Calculated properties

Formula, Symmetry, System, Functional, Result
NbNiGe, P4/nmm, -, LDA, "near-Fermi-level density of states (DOS, window half-width ≈ 0.2 eV) 0.843 states/eV per atom"
IrGaGe, F-43m, -, SCAN, "near-Fermi-level density of states (DOS, window half-width ≈ 0.2 eV) 0.536 states/eV per atom; average electron speed at the Fermi level 7.536 10⁵ m/s"
VNb4N5, P-6m2, -, WC, "near-Fermi-level density of states (DOS, window half-width ≈ 0.2 eV) 0.144 states/eV per atom"
BaSrPdGa, R3m, -, HSEsol, "near-Fermi-level density of states (DOS, window half-width ≈ 0.2 eV) 0.835 states/eV per atom; average electron speed at the Fermi level 3.917 10⁵ m/s"
NbHf2SiC4, P3m1, on the lattice of NbTi2SiC4, r2SCAN+D3(BJ), "near-Fermi-level density of states (DOS, window half-width ≈ 0.2 eV) 0.339 states/eV per atom"
TaIrRhAl, I-4m2, -, vdW-DF3-opt2, "near-Fermi-level density of states (DOS, window half-width ≈ 0.2 eV) 0.400 states/eV per atom; average electron speed at the Fermi level 3.484 10⁵ m/s"
In2Al2N3As, R3m, -, r2SCAN, "near-Fermi-level density of states (DOS, window half-width ≈ 0.2 eV) 0.153 states/eV per atom"
Ge5Si2C, P3m1, -, GFN1-xTB (tight binding), "near-Fermi-level density of states (DOS, window half-width ≈ 0.2 eV) 0.175 states/eV per atom"